Computed values

* Rb2Cu2HfTe4 (rubidium copper hafnium telluride) (C2/m, #12): r²SCAN volume 29.9 A^3/atom
* Cu4Zr2Te5S (Cm, #8): PBEsol computed band-gap energy 0.00 eV
* Mg-Mn-Au compound MgMnAu2 (Fm-3m, #225): r²SCAN net magnetic moment μ 1.09 μ_B/atom
* PSe2 (R-3m, #166): OFR2 (remark: doubtful: it includes the strain energy of another functional's geometry) E_f 0.01 eV/atom
* Au-Ag-In compound Au7Ag2In2 (Immm, #71): MACE-MPA-0 (machine-learned potential) lowest optical-branch frequency at the BZ center (negative for an imaginary mode) 38.61 1/cm
* C4H9NO4Se (Pc, #7), +1.6% biaxial strain in the (001) plane: r2SCAN+D3(BJ) lattice constant a 7.234 angstrom, cell parameter along the b axis 4.927 angstrom, c-axis length 11.94 angstrom, theoretical density 1.906 g/cc, mean nearest-neighbour (NN) spacing 1.153 angstrom, smallest first-neighbour distance of hydrogen 1.023 angstrom
* In4SiC4 (P6_3mc, #186): TASK (remark: doubtful: the gap is so narrow that the bands may be inverted) electron effective mass m* 0.06 m0
* Mn-Ir-Ga compound Mn3Ir4Ga (Pmmm, #47), -2.4% biaxial strain in the (001) plane: PBEsol (remark: doubtful) net magnetic moment μ 0.42 μ_B/atom
* YC2 (C2/c): r²SCAN bulk modulus B 102 GPa
* InAlPSb (P3m1): SevenNet-l3i5 (machine-learned potential) G_VRH 24.32 GPa, Young's modulus (Voigt–Reuss–Hill average) 62.62 GPa, C11 79.34 GPa, C12 30.48 GPa, C13 30.51 GPa, C33 103.3 GPa
* LaCoNb2O7Br (P4/mmm, #123): PBEsol net magnetic moment μ 0.25 μ_B/atom
* SeTe (C2/m, #12): optPBE-vdW DOS within ~0.2 eV of E_F 0.328 states/eV per atom, Fermi velocity averaged over the Fermi surface 7.377 10⁵ m/s
* Sc2Ni6B (scandium nickel boride) (Fm-3m, #225): HSE06 volume 11.8 A^3/atom
* Ce-Zn compound Ce2Zn17 (R-3m, #166): PBEsol+SOC net magnetic moment μ 0.06 μ_B/atom
* ZrTaV2GeSi (Pm, #6): optB88-vdW DOS within ~0.4 eV of E_F 0.507 states/eV per atom
* YTaO4 (yttrium tantalate) (P2_1, #4): PBEsol transverse elastic wave velocity in the polycrystal 3.338 km s⁻¹, Debye temperature from elastic constants 487.3 K
* Mg-Ti-Rh-Zn compound MgTiRh4Zn2 (P4/mmm, #123), P4/mmm order with 33% unlike pairs: PBEsol DOS within ~0.4 eV of E_F 0.377 states/eV per atom, energy measured from that of the P4/mmm ordering with an unlike-pair fraction of 100% 10.14 meV per atom
* CH6BF4N3 (R3m): PET-OMat-S+D3(BJ) (machine-learned potential) (remark: without LO-TO splitting) ω_max(Γ) 3535 1/cm
* Au-In-Sn compound Au6InSn2 (C2/m, #12): PBEsol DOS within ~0.2 eV of E_F 0.353 states/eV per atom
* Sn5S7 (tin sulfide) (P-3m1, #164), -1.6% biaxial strain in the (0001) plane: rev-vdW-DF2 DOS within ~0.4 eV of E_F 0.420 states/eV per atom, mean in-plane stress (negative in compression) -1.478 GPa
* NaCl-type zinc telluride: MACE-MPA-0 (machine-learned potential) bulk modulus B 47 GPa; vs experimental value: ZnTe (zincblende, F-43m): bulk modulus 51 GPa
* Rb2AsSnH (P2_1/m, #11): PET-MAD-S 1.6 (machine-learned potential) G_VRH 10.33 GPa, Young's modulus (Voigt–Reuss–Hill average) 26.29 GPa, Poisson's ratio (Hill) 0.273, polycrystalline P-wave velocity 2.934 km s⁻¹, transverse elastic wave velocity in the polycrystal 1.641 km s⁻¹, Debye temperature from elastic constants 171.9 K
* InGa5B2P8 (R3m), -1.6% uniaxial strain along [0001]: r²SCAN lattice constant a 3.754 angstrom, c-axis length 72.98 angstrom, theoretical density 4.100 g/cc, mean nearest-neighbour (NN) spacing 2.218 angstrom, smallest first-neighbour distance of boron 1.941 angstrom, maximum first-shell B–neighbour separation r_max 1.942 angstrom
* C3H5N3O8 (Cmc2_1, #36), at 8 GPa: HSE06+D3(BJ) (remark: doubtful) electron effective mass m* 6.10 m0
* C5FeO5 (C2/c, #15): r2SCAN+D3(BJ) (remark: doubtful) m_h* (harmonic average over directions) 6.350 m0
* GaAl2B2Sb5 (R3m), R3m order with 30% unlike pairs: PBEsol volume 24.4 A^3/atom
* SrCa3Mg4 (P4/mmm): HSE06 (remark: doubtful: the k-mesh, or the interpolation on it, may be too coarse) G_VRH 12.79 GPa, Young's modulus (Voigt–Reuss–Hill average) 32.48 GPa, C11 51.65 GPa, C12 -1.14 GPa, C13 19.26 GPa, C33 33.27 GPa
* Ni-Cu compound NiCu2 (Cmcm, #63): LDA computed band-gap energy 0.00 eV
* Fe-Ga compound FeGa (Pm-3m, #221): rev-vdW-DF2 (remark: doubtful: it includes the strain energy of another functional's geometry) E_f -0.10 eV/atom
* Li5HCl4 (I4/mmm, #139), +1% uniaxial strain along [110]: AM05 strain energy E_s 0.240 meV per atom, uniaxial tensile stress (negative in compression) 0.476 GPa
* TiMoSe4 (Cmm2): HSE06 (remark: doubtful: it includes the strain energy of another functional's geometry) E_f -0.86 eV/atom
* LaMn2In2B (P4/mmm): BEEF-vdW E_f -0.14 eV/atom